{"compound": "α-cristobalite SiO2(101) with a single-silanol density of 4.9 nm⁻²", "system": "band of the torsion of OH bonded to Si (one mode per cell) at the reacting site after the step O-H* + SiMe3(OEt) → O-SiMe2(OEt)* + CH4, 1.6 nm² cell", "method": "r2SCAN+rVV10", "remark": "not checked against measurements; the product may have lower forms; less sure, as it couples to atoms that were held", "IR intensity per cell from the dynamic dipole normal to the surface [km/mol]": 5.4}